According to SCAN, Co2PtPd [P4/mmm] has a magnetic moment of 1.19 μB/atom.